PbSnB$_2$O$_6$ [#163] | r²SCAN | mass density: 6.06 g cm⁻³ | energy relative to competing phases: 1 meV per atom | cohesion energy: 5.70 eV per atom
Al$_5$NiScSi$_3$ [#160] | r²SCAN | mass density: 2.93 g cm⁻³ | energy relative to competing phases: 85 meV per atom | cohesion energy: 4.33 eV per atom | N(E$_F$): 0.26 per eV per atom
Ti$_2$EuSrO$_6$ [#65] | r²SCAN | mass density: 6.03 g cm⁻³ | energy relative to competing phases: 4 meV per atom | cohesion energy: 6.49 eV per atom | N(E$_F$): 0.31 per eV per atom
Tm2O3 [C2/m] | GGA-PBEsol | mass density: 10.06 g cm⁻³; vs experimental value: Tm2O3 (Ia-3): density = 8.9 g/cm³
CrZr$_4$Si$_3$ [#140] | r²SCAN | mass density: 5.88 g cm⁻³ | energy relative to competing phases: 81 meV per atom | cohesion energy: 5.78 eV per atom | N(E$_F$): 0.51 per eV per atom
Fe3V5O12 [R3] | r²SCAN+U | mass density: 5.03 g cm⁻³ | energy relative to competing phases: 4 meV per atom
RbCr2F6 [I-4m2] | r²SCAN+U | mass density: 3.80 g cm⁻³
BiGdSb$_4$ [#11] | r²SCAN | mass density: 7.56 g cm⁻³ | energy relative to competing phases: 46 meV per atom | cohesion energy: 3.16 eV per atom | N(E$_F$): 0.17 per eV per atom